{"formula": "Na6Li6Hf4Ti3S18", "sg": "P-1", "xc": "r²SCAN", "ρ_calc [g/cm^3]": 3.80, "decomposition energy ΔE_d (compound minus competing phases) [meV per atom]": 95, "atomization energy per atom [eV atom⁻¹]": 4.53, "total density of states (TDOS) at E_F [per eV per atom]": 0.25}